[harmonic transition-state theory on rev-vdW-DF2] SiH2CH3* dissociation to SiHCH3* + H* at the (110) surface of molybdenum (remark: this method missed its lab check on barriers): log10 of the forward rate constant in s⁻¹ (200 °C) = 13.0, log10 of the forward rate constant in s⁻¹ (300 °C) = 13.1, log10 of the forward rate constant in s⁻¹ (400 °C) = 13.1, log10 of the backward rate constant in s⁻¹ (300 °C, per site at unit coverages) = 9.4